CoNiGeSi (space group P2₁), (001)-plane biaxial strain: -0.8% by SevenNet-l3i5 (machine-learned potential) -> volume 12 Å³/atom